When CGe2Si4Sn in P3m1, trigonal is calculated with LDA (remark: doubtful: it includes the strain energy of another functional's geometry), the mixing enthalpy with respect to P3m1 Si4Ge3Sn and P3m1 Si4C3Sn is 176.2 meV/atom.

When C5GeSi8Sn2 in P3m1, trigonal is calculated with GFN1-xTB (tight binding) (remark: doubtful: the cell and its end members may not have kept one structure), the mixing enthalpy with respect to P3m1 Si4Ge3Sn and P3m1 Si4C3Sn is 122.7 meV/atom.